DFT results

a free-standing (101) slab of tetragonal (P42/nmc) HfO<sub>2</sub> with 6 cation layers (2 adsorbed H<sub>2</sub>O per face per 45 Å² surface unit cell, indices based on a 3.6 × 3.6 × 5.2 Å unit cell) was studied in r²SCAN+rVV10 (remark: the same calculation in HSE06 missed its lab check; sensitive to the arrangement of H; the k-mesh can miss a band edge), where its ionisation energy (from the bulk band edge, face with the higher vacuum level) equals 7.51 eV and its ionisation energy (from the bulk band edge, face with the lower vacuum level) equals 7.43 eV. a free-standing (101) slab of tetragonal (P42/nmc) Hf<sub>0.5</sub>Zr<sub>0.5</sub>O<sub>2</sub> with 8 cation layers (pristine surface, alternating planes of hafnium and zirconium, indexed using lattice parameters 3.6, 3.6 and 5.2 Å) was studied in one-shot HSE06 on r²SCAN+rVV10 orbitals and geometries (remark: not checked against measurements; the k-mesh can miss a band edge), where its ionisation energy (mean of both faces) equals 7.88 eV, its electron affinity (mean of both faces) equals 2.27 eV and its calculated band gap (counting any surface states) equals 5.6 eV. Within one-shot HSE06 on r²SCAN+rVV10 orbitals and geometries, a freestanding (11-20)-oriented film of wurtzite ZnO (P63mc, 10 cation layers thick) (lattice relaxed parallel to the surface, original as-cut areas, both faces bare) (remark: this method missed its lab check; the k-mesh can miss a band edge) is found to have an ionisation energy (from the bulk band edge, mean of both faces) of 7.31 eV. Within r²SCAN+rVV10, a freestanding ZrO<sub>2</sub> membrane with (111) faces and 5 cation layers, derived from the polar oIII polymorph (Pca2_1) (polar axis along c, 1×2 cell, OH⁻ added to the positive face and H⁺ to the negative face, 1 of each per 92 Å² cell) (remark: the same calculation in HSE06 missed its lab check; sensitive to the arrangement of H; the k-mesh can miss a band edge) is found to have an ionisation energy (from the bulk band edge, polarization's positive face) of 6.56 eV and an ionisation energy (from the bulk band edge, polarization's negative face) of 7.30 eV. a freestanding HfO<sub>2</sub> membrane with (001) faces and 6 cation layers, derived from the polar oIII polymorph (Pca2_1) (polar axis ∥ c, per 1×2 cell of 52 Å²: 2 OH⁻ on the positive face, 2 H⁺ on the negative face, 2 Al-for-Hf substitutions, 1 O vacancy, with Al in the surface cation layer at the positive end of the polarization) was studied in one-shot HSE06 on r²SCAN+rVV10 orbitals and geometries (remark: not checked against measurements; includes a lasting rearrangement of the host; sensitive to the arrangement of H; the k-mesh can miss a band edge), where its ionisation energy (polarization's positive face) equals 6.84 eV, its ionisation energy (polarization's negative face) equals 6.72 eV, its electron affinity (polarization's positive face) equals 1.44 eV, its electron affinity (polarization's negative face) equals 1.32 eV and its calculated band gap (counting any surface states) equals 5.4 eV. a free-standing (01-12) film of 5 cation layers cut from α (corundum, R-3c) Al2O3 (indexed on a 4.8 × 4.8 × 13.0 Å cell, bare) was studied in one-shot HSE06 on r²SCAN+rVV10 orbitals and geometries (remark: not checked against measurements; the k-mesh can miss a band edge), where its ionisation energy (face with the higher vacuum level) equals 8.55 eV, its ionisation energy (face with the lower vacuum level) equals 6.68 eV, its electron affinity (face with the higher vacuum level) equals 3.51 eV, its electron affinity (face with the lower vacuum level) equals 1.65 eV and its calculated band gap (counting any surface states) equals 5.0 eV. Within one-shot HSE06 on r²SCAN+rVV10 orbitals and geometries, a free-standing (110) film of 10 cation layers cut from zinc blende (F-43m) GaN (bare slab, Miller indices for a 4.5 × 4.5 × 4.5 Å cell) (remark: not checked against measurements; the k-mesh can miss a band edge) is found to have an ionisation energy (mean of both faces) of 6.56 eV, an electron affinity (mean of both faces) of 3.78 eV and a calculated band gap (counting any surface states) of 2.8 eV. Within one-shot HSE06 on r²SCAN+rVV10 orbitals and geometries, a (110) slab in vacuum with 4 cation layers cleaved from bulk α-PbO<sub>2</sub>-type TiO<sub>2</sub> (space group Pbcn) (bare slab, Miller indices for a 4.5 × 5.5 × 4.9 Å cell) (remark: not checked against measurements; the k-mesh can miss a band edge) is found to have an ionisation energy (mean of both faces) of 8.22 eV. a freestanding (0001)-oriented film of wurtzite AlN (P63mc, 6 cation layers thick) (2×2 supercell, 3 OH⁻ adsorbed on the positive surface and as many H⁺ on the negative surface per 33 Å² cell) was studied in one-shot HSE06 on r²SCAN+rVV10 orbitals and geometries (remark: not checked against measurements; sensitive to the arrangement of H; the k-mesh can miss a band edge), where its ionisation energy (polarization's positive face) equals 6.02 eV, its ionisation energy (polarization's negative face) equals 4.41 eV, its electron affinity (polarization's positive face) equals 2.43 eV, its electron affinity (polarization's negative face) equals 0.81 eV and its calculated band gap (counting any surface states) equals 3.6 eV. an isolated slab of 6 cation layers cut parallel to the (-201) plane of β-Ga<sub>2</sub>O<sub>3</sub> (space group C2/m) (Miller indices referred to a 12.2 × 3.0 × 5.8 Å cell, under +2% biaxial strain, clean surfaces) was studied in one-shot HSE06 on r²SCAN+rVV10 orbitals and geometries (remark: this method missed its lab check; the k-mesh can miss a band edge), where its ionisation energy (from the bulk band edge, mean of both faces) equals 8.96 eV.